According to DFT-HSE06, the (101) surface of SrCa2Zn3 (P4/mmm) (10.5 Å film) has a calculated electronic band gap of 0.00 eV.
According to DFT-r2SCAN, a neutral C-on-Al antisite in Zr3W3Al2C4 (P-3m1) (48-atom cell) has an average nearest-neighbor outward relaxation at the defect site of -0.032 Å and a maximum host-atom displacement of 0.133 Å.